First-principles data

At the TM level, Fe₂CuAl₃ in P4/mmm, tetragonal shows an average DOS within approximately ±0.2 eV of the Fermi level of 0.771 states/eV per atom, a spin polarization ratio near the Fermi energy of -14.91 % and a largest single-site spin moment (m_max) of 0.083 Bohr magnetons.
At the vdW-DF level, HfRuI₂Br₄ in C2/m, monoclinic (remark: doubtful: the cell and its end members may not have kept one structure) shows a mixing energy relative to HfRuI₆ and HfRuBr₆ in the P3̄1m structure of 2.391 meV atom⁻¹.
At the SevenNet-0 (machine-learned potential) level, B20 PtAl (remark: without LO-TO splitting) shows an ω_max(Γ) of 298 cm^-1.
At the DD-RSH-CAM level, Cs₂Zn₂SnTe₄ in C2/m, monoclinic shows a theoretical energy gap of 1.3 eV.
At the DFT (r2SCAN) level, AlBP₂ in P4̄m2, tetragonal (under biaxial strain of -1% in the (001) plane) shows a lattice strain perpendicular to the (001) planes of 0.578 %.
At the HSE03 level, LaBiRuAlO₆ in R3, rhombohedral (remark: doubtful: the run may have ended in a false, metastable or unconverged electronic or spin state) shows a largest single-site spin moment (m_max) of 0.768 Bohr magnetons.
According to DFT-LDA, BaZn₅ in P6/mmm, hexagonal has a theoretical energy gap of 0.0 eV.
At the LAK level, MoVSi₂ in P2/m, monoclinic (remark: doubtful: it includes the strain energy of another functional's geometry) shows a formation enthalpy of -0.1 eV atom⁻¹.
At the DFT (r2SCAN) level, BaCaZr2O6 in Imm2 shows a volume per atom of 14 Å³/atom.
At the AK13 level, Cs₂KCuF₆ in Fm3̄m, cubic shows a theoretical energy gap of 1.9 eV.
According to HISS, InTaO₄ in I4₁/a, tetragonal (in the BiTaO₄ lattice) has a lowest optical phonon frequency at Γ (imaginary shown as negative) of -68.58 cm^-1.
According to hybrid DFT (HSE06), Li₆Au₂IBr₃ in C2, monoclinic has a theoretical direct band gap of 2.648 eV and a hole conductivity effective mass (directional harmonic mean) of 0.617 mₑ.
According to DFT (PBEsol), Cs₂AcLaTeS₃ in Pm, monoclinic (remark: without LO-TO splitting) has an ω_max(Γ) of 225 cm^-1.
At the DFT (PBEsol) level, Sn₄Ge₂SeTe₅ in P3m1, trigonal shows a lowest optical phonon frequency at Γ (imaginary shown as negative) of 31.49 cm^-1.
At the SevenNet-0 (machine-learned potential) level, Ti₅HfCN₅ in P3m1, trigonal shows a formation enthalpy of -1.6 eV atom⁻¹.
According to DFT (PBEsol), Al5P3Sb2 in I-4m2 (remark: doubtful) has a hole conductivity effective mass (directional harmonic mean) of 0.289 mₑ.